DFT results

Formula  Functional  Result
single titanium adatom on a free-standing 2H-WS2 monolayer compressed biaxially by 2%  dielectric-dependent range-separated hybrid r2SCAN  favoured charge state q for E_F in the middle of the gap 1 e; highest thermodynamically stable charge state 2 e; q_min (stable charge states) -1 e
Sc on S's site in free-standing monolayer 2H-MoS2  rev-vdW-DF2  favoured charge state q for E_F in the middle of the gap 0.00 e
vacancy of Pt beside an adatom of H in free-standing monolayer 1T-PtSe2  rev-vdW-DF2  favoured charge state q for E_F in the middle of the gap 0.00 e